Calculated properties

r2SCAN+rVV10 gives the band of the symmetric N-H stretch of weakly hydrogen-bonded NH2 bonded to Si (2 modes per cell) at the reacting site after the step N-H* + HfBr4 → N-HfBr3* + HBr on β-Si₃N₄(0001) with surface densities of 6.0 nm⁻² for NH₂ and 6.0 nm⁻² for NH (1.5 nm² surface cell) (remark: such values missed their lab check in r2SCAN+rVV10; the product may have lower forms) a harmonic vibrational frequency of the band's lowest mode of 3472 1/cm and a highest harmonic frequency in the band of 3480 1/cm. r2SCAN+rVV10 gives the band of the O-H stretch of hydrogen-bonded OH bonded to Si (the lower in wavenumber of 2 such; 2 modes per cell) at the reacting site after the step Ge-O-H* + HfCl4 → Ge-O-HfCl3* + HCl (earlier: GeCl4 binds at O-H and loses Cl as HCl, then H2O replaces the grafted group's Cl with OH, releasing HCl (three times)) on α-cristobalite SiO₂(101) surface with 4.9 single silanol groups per nm² (1.6 nm² surface cell) (remark: such values missed their lab check in r2SCAN+rVV10; the product may have lower forms) a harmonic vibrational frequency of the band's lowest mode of 3486 1/cm and a highest harmonic frequency in the band of 3506 1/cm.